Computed values

| Crystal | Symmetry | Theory | Maximum eigenvalue of the hole effective-mass tensor [m₀] | Energy separation between the highest and second-highest valence bands at the VBM k-point [eV] | Closest approach in energy of the top valence band to the next lower band around the VBM [eV] | Absolute VBM offset between spin channels [eV] |
|---|---|---|---|---|---|---|
| ZnIn2SnP4 | I-4 | DFT-r2SCAN | 0.45 | 0.00 | 0.00 | 0.00 |
| SrCa2Sb2 | P-3m1 | r²SCAN+rVV10 | 1.83 | 0.48 | 0.37 | 0.00 |